Computed values

With PBEsol on HSE06 geometries, we obtain for a pair made of interstitial copper and germanium at a substitutional site in Si-I (charge state 0, total spin 1/2, approximate point group C2v) (remark: probably depends on the cell's size) a total net spin on copper atoms of 0.09 electrons, a total net spin on germanium atoms of 0.01 electrons and a total net spin on silicon atoms of 0.90 electrons.

Calculations on a pair made of substitutional indium on the zinc site and substitutional copper on the zinc site in wurtzite ZnO (defect charge +1, electron spin 1/2, point symmetry ~C1) with HSE06 hybrid DFT yield a total net spin on copper atoms of 0.79 electrons, a total net spin on indium atoms of 0.00 electrons, a total net spin on oxygen atoms of 0.20 electrons and a total net spin on zinc atoms of 0.01 electrons.